* SiS2 (P42/nmc): PBEsol, with HSE06's band energies weighted hole mobility, the mobility times the density-of-states mass to the power 3/2 220 cm²/(V s), hole mobility in the basal plane, where the crystal is tetragonal, trigonal or hexagonal 25 cm²/(V s)